DFT results

| compound | case | functional | remark | result |
|---|---|---|---|---|
| reaction of adsorbed RuCl4 with adsorbed B to give adsorbed RuCl3 and adsorbed BCl on Ru(0001) pre-covered with 23.6 B atoms per nm² | 1.02 nm² cell | harmonic transition-state theory on RPBE//rev-vdW-DF2 | the surface itself rearranges; a bond is so stretched that an adsorbate may be little more than its pieces; an adsorbed state may be short-lived; the layer has a lower arrangement that the search missed; the barrier may be far too high, as the path may not begin at the reactant's lowest pose; the search may have missed a lower arrangement of the layer; the barrier may be far too high, as the top wasn't joined to the reactant; the barrier may be too low, as DFT didn't follow the whole path; no saddle, as the path falls straight to the products; may be too fast, as any rise to the separated fragments isn't counted | log10 of the forward rate constant in s⁻¹ (200 °C, per site at unit coverages) 5.6; log10 of the forward rate constant in s⁻¹ (300 °C, per site at unit coverages) 6.9; log10 of the forward rate constant in s⁻¹ (400 °C, per site at unit coverages) 7.9 |
| reaction N2H4* → 2 NH2* on Rh(211) precovered with 1.7 (MeCp) per nm² | 1.78 nm² cell | harmonic transition-state theory on r2SCAN+rVV10//rev-vdW-DF2 | the same calculation in rev-vdW-DF2 missed its lab check on clean surfaces' barriers; the layer has a lower arrangement that the search missed; the slab's lower magnetic state isn't used | log10 of the forward rate constant in s⁻¹ (200 °C) 8.5; log10 of the forward rate constant in s⁻¹ (300 °C) 9.3; log10 of the forward rate constant in s⁻¹ (400 °C) 9.9; log10 of the backward rate constant in s⁻¹ (300 °C, per site at unit coverages) -12.5 |
| reaction Ir(hfac)(CO)2* → Ir(hfac)(CO)* + CO* on Ir(111) precovered with 5.6 NH per nm² | 1.61 nm² cell, hfac: hexafluoroacetylacetonate | harmonic transition-state theory on r2SCAN+rVV10//rev-vdW-DF2 | the same calculation in rev-vdW-DF2 missed its lab check on clean surfaces' barriers; the layer rearranges into a lower form than its reference; the layer has a lower arrangement that the search missed; the barrier may be too high, as the path starts above the reactants' lowest state; counts from the reactant's rearranged layer; the top may be too high, as its layer is in a higher form than the reactant's; the search may have missed a lower arrangement of the layer; may be too fast, as any rise to the separated fragments isn't counted | log10 of the forward rate constant in s⁻¹ (200 °C) 4.3; log10 of the forward rate constant in s⁻¹ (300 °C) 5.9; log10 of the forward rate constant in s⁻¹ (400 °C) 7.0 |